First-principles data

r2SCAN meta-GGA run on intermetallic Sc3Rh2(0001) surface (P-3m1, trigonal), 16.6 Å film finished: density of states N(E) averaged over approximately E_F ± 0.2 eV = 0.738 states/eV per atom
DFT (PBEsol) run on magnesium silver indium selenide (Mg2AgInSe4) (I-42m, tetragonal), Au substituting for Mg (Au(Mg)), 10% Au (remark: doubtful: the moment doesn't fit the electron count, so bands are partly filled on this k-mesh) finished: M_tot per cell = 0.858 μB, largest single-site spin moment (m_max) = 0.160 μB
DFT (PBEsol) run on magnesium yttrium manganese boride (MgY2MnB) (P4/mmm, tetragonal) finished: net magnetization = 0.4 μ_B/atom
r2SCAN+rVV10 run on Li2O6PdTe (R3, rhombohedral), Br substituting for Te (Br(Te)), 1 in 4 finished: ΔE_sub = 6.9 eV
rev-vdW-DF2 run on niobium vanadium carbide (NbVC) (P3m1, trigonal), S substituting for C (S(C)) (next to 6 V), 1 in 12 (remark: doubtful: it includes the strain energy of another functional's geometry) finished: ΔE_sub = -0.1 eV
HSE06 hybrid DFT run on Ga4SnSb2Te (I-42m), As substituting for Te, 1 in 4 finished: calculated largest gap near E_F = 0.644 eV, calculated E_gap (HOMO-LUMO) = 0.000 eV
DFT-LDA run on AlIn2Ir2NiTi3, slab cut parallel to the (010) plane, about 13 Å thick (on the ordered crystal's own axes) (remark: doubtful: the average over energy may be far from the value at the Fermi level itself, and can even change the other way) finished: density of states N(E) averaged over approximately E_F ± 0.2 eV = 0.781 states/eV per atom
rSCAN run on YLuSc2Ta4O16 (C2) (remark: doubtful: it includes the strain energy of another functional's geometry) finished: heat of formation = -3.5 eV/atom
HSE12 run on SrSeO3 (strontium selenite) (P21/m, monoclinic), (100) slab, 8.4 Å film finished: calculated minimum direct energy gap = 5.766 eV
r2SCAN meta-GGA run on ordered Si0.5Ge0.25Sn0.25 (I212121, orthorhombic), neutral Ge antisite on the Si site (Ge(Si)) (next to 2 Ge and 2 Si), 32-atom cell, from the pure elements finished: formation energy E_f = 0.0 eV
r2SCAN meta-GGA run on cobalt telluride (Co5Te6), slab cut parallel to the (10-11) plane, about 11 Å thick finished: work function Φ = 4.6 eV
r2SCAN meta-GGA run on intermetallic Mo3Ir (Pm-3n, cubic), Hf substituting for Mo (Hf(Mo)), 4.17% Hf finished: lattice parameter a = 4.982 Å, average nearest-neighbor distance at the 14-coordinate dopant site = 2.924 Å, relative variation of the volume per atom = 0.958 %
TASK run on scandium zirconium nitride (ScZr4N4) (I4/m, tetragonal), (001) slab, 9.1 Å film finished: work function Φ = 1.9 eV
r2SCAN meta-GGA run on ScOsGe (P-62m), (10-10) surface, 12.0 Å film finished: surface energy γ = 2.3 J/m^2
r2SCAN meta-GGA run on BGaNa2O4 (I-4, tetragonal) finished: m_e* = 0.45 m₀
BEEF-vdW run on intermetallic Au8Ag3In2 (Cmmm, orthorhombic), neutral Au antisite on the Ag site (Au(Ag)) (12-fold site), 26-atom cell, from the pure elements (remark: doubtful: it includes the strain energy of another functional's geometry) finished: formation energy E_f = 0.1 eV
r2SCAN meta-GGA run on stannite Cu2HgSiTe4, Re substituting for Hg (Re(Hg)), 1 in 5 finished: lattice parameter a = 6.093 Å, lattice constant c = 11.95 Å, average nearest-neighbor distance at the 4-coordinate dopant site = 2.584 Å, relative variation of the volume per atom = -0.961 %
HSE06 hybrid DFT run on intermetallic TaMo6 (R-3, rhombohedral), Pb substituting for Ta (Pb(Ta)), 1 in 5 finished: ΔE_sub = 3.0 eV
DFT-LDA run on D019 Ni3Sn, Zn substituting for Sn (Zn(Sn)), 1 in 6 (remark: doubtful: the average over energy may be far from the value at the Fermi level itself, and can even change the other way) finished: density of states N(E) averaged over approximately E_F ± 0.4 eV = 1.014 states/eV per atom
r2SCAN meta-GGA run on intermetallic CaRhAl11 (P-1, triclinic), neutral Ca antisite on the Al site (Ca(Al)) (next to 10 Al), 26-atom cell finished: average outward breathing displacement of the defect's nearest neighbours = 0.073 Å, maximum host-atom displacement = 0.105 Å
HSEsol run on In2Te3 (diindium tritelluride) (R-3c, rhombohedral), (10-11) slab, 12.2 Å film (remark: doubtful: this k-mesh is coarse for a metal) finished: conduction band minimum below the vacuum level = 4.7 eV
PET-OMAD-S+D3(BJ) (machine-learned potential) run on ordered Cd0.25Zn0.75S0.25Te0.75 (Pm, monoclinic), neutral missing S atom (v(S)) (next to 2 Cd and 2 Zn), 32-atom cell, from the pure elements finished: formation energy E_f = 3.2 eV
r2SCAN+D3(BJ)-ATM run on intermetallic Ca3MgPd8 (Cm, monoclinic), neutral C interstitial (C(i)), 36-atom cell finished: density of states N(E) averaged over approximately E_F ± 0.4 eV = 0.470 states/eV per atom
SG4 run on Y3Pt2Ni (P4/mmm), (101) surface, 13.0 Å film finished: density of states N(E) averaged over approximately E_F ± 0.2 eV = 0.703 states/eV per atom
DFT (PBEsol) run on ClCu6O8Y (Fm-3m, cubic), neutral Y interstitial (Y(i)), 32-atom cell, from the pure elements finished: formation energy E_f = -5.0 eV
DFT (PBEsol) run on RbK2I3 (Immm) finished: polycrystalline transverse sound velocity = 1.313 km s⁻¹, Θ_D (elastic) = 122.7 K
DFT (PBEsol) run on intermetallic La2PdAl2(110) surface (C2/m, monoclinic), 8.4 Å film finished: calculated band-gap energy = 0.0 eV
r2SCAN meta-GGA run on intermetallic Au8Ag3Ga2 (Cmmm, orthorhombic), neutral Au interstitial (Au(i)), 26-atom cell finished: density of states N(E) averaged over approximately E_F ± 0.4 eV = 0.293 states/eV per atom
r2SCAN meta-GGA run on gold aluminum sulfide (AuAlS2) (R-3m, rhombohedral), (10-10) slab, 10.2 Å film finished: conduction band minimum below the vacuum level = 5.8 eV
WC run on intermetallic V8Mo4Cr(110) surface (C2/m, monoclinic), 7.6 Å film finished: work function Φ = 3.5 eV
BLYP run on Ti2PtSiGe (Pmc21) finished: density of states N(E) averaged over approximately E_F ± 0.4 eV = 0.687 states/eV per atom
HSE06 hybrid DFT run on tin germanide (Sn2Ge5) (P-1, triclinic), neutral missing Sn atom (v(Sn)) (next to 2 Ge and 2 Sn), 28-atom cell finished: density of states N(E) averaged over approximately E_F ± 0.4 eV = 0.195 states/eV per atom